First-principles data

With r2SCAN meta-GGA, we obtain for Sn3Pb2Si3 [Amm2] (remark: doubtful: the cell and its end members may not have kept one structure) a Sn5Si3–Pb5Si3 mixing energy (Amm2 endmembers as reference) of 19.39 meV per atom.
With r2SCAN+SOC, we obtain for Pb3Si3Sn2 [Amm2, No. 38] (remark: doubtful: the cell and its end members may not have kept one structure) a Sn5Si3–Pb5Si3 mixing energy (Amm2 endmembers as reference) of 42.12 meV per atom.